DFT results

With LDA, we obtain for AgAu3In8 (Pm-3m) a V/N of 22.5 Å3/atom.